r2SCAN shifted to the HSE06 gap run on La3AuSnS7 (space group P63) finished: ordinary refractive index at 589 nm = 2.82, real part of the refractive index for E ∥ c at 589 nm = 2.74
r2SCAN run on Cu2Au6Zn (space group C2/m) finished: magnitude of the Zn quadrupole coupling constant = 7.75 MHz, maximum zinc nuclear quadrupole resonance (NQR) frequency = 2.09 MHz
r2SCAN run on CuAg2Zn (space group Imm2) finished: atomic volume = 14.9 Å^3/atom
r2SCAN+rVV10 run on Rb2CuFeSe4 (space group Fddd) finished: per-atom electron population of the occupied Se(4p) states = 4.8, band center ε_4p − E_F of occupied Se states = -2.41 eV
r2SCAN run on Ba6Ti5OS15 (space group C2221) finished: average net Bader charge per Ba atom = 1.54 e, average net Bader charge per Ti atom = 1.89 e, average net Bader charge per O atom = -1.16 e, average net Bader charge per S atom = -1.17 e
r2SCAN+rVV10 run on YPSe2S2 (space group P-1) finished: m_e* at 21° from the (100) plane normal = 0.49 m_e, m_e* at 22° from b = 1.1 m_e, electron effective mass at 20° from [1−11] = 1.9 m_e
r2SCAN run on AgCu3O4 (space group P42/m) finished: ΔE to next VB (same spin) = 0.02 eV
r2SCAN shifted to the HSE06 gap run on ZrAuGa (space group F-43m) finished: RI (long-wavelength limit) = 4.38, high-frequency dielectric constant = 19.2, refractive index at 589 nm = 5.60, direct absorption onset at α = 1 μm⁻¹ = 1.02 eV, calculated absorption onset relative to the band gap = 0.11 eV, direct absorption onset at α = 10 μm⁻¹ = 1.42 eV
r2SCAN run on AgIrF6 (space group R-3) finished: silver electric field gradient (V_zz) = 2.59 ×10²¹ V/m², EFG asymmetry parameter η at the Ag site = 0.65, fluorine electric field gradient (V_zz) = 17.9 ×10²¹ V/m², EFG asymmetry parameter η at the F site = 0.43
r2SCAN+U run on Tl4CePu3O12 (space group C2/m) finished: per-atom electron population of the occupied Ce(4f) states = 0.9, cerium 4f band centre (filled states only, valence band top at zero) = -1.84 eV, per-atom electron population of the occupied Pu(6d) states = 1.7, plutonium 6d band centre (filled states only, valence band top at zero) = -3.85 eV, per-atom electron population of the occupied Pu(5f) states = 4.6, plutonium 5f band centre (filled states only, valence band top at zero) = -2.01 eV
r2SCAN run on CaRhGa3 (space group I4mm) finished: atomic volume = 19.1 Å^3/atom
r2SCAN+U run on CaZnMn(AsO4)2(OH)·H2O (space group P1) finished: ΔE_hull = 0.0 meV atom⁻¹, crystal density = 4.20 g/cm^3
r2SCAN+rVV10 run on Er7FeI12 (space group R-3) finished: Fe site magnetic moment without 4f moments = -0.47 μ_B
r2SCAN+U+rVV10 run on CoF2·2H2O (space group P-1) finished: max. atomic-sphere spin moment m_s = 2.64 μ_B
r2SCAN+rVV10 run on C12H15ClN4O7 (space group P-1) finished: ΔE_hull = 197 meV atom⁻¹, energy of cohesion = 4.79 eV per atom, crystal density = 1.67 g/cm^3
r2SCAN run on BaMgZn2Al (space group I4mm) finished: imaginary part of the interband dielectric function at 3 eV = 9.3, imaginary part of the interband dielectric function at 5 eV = 3.4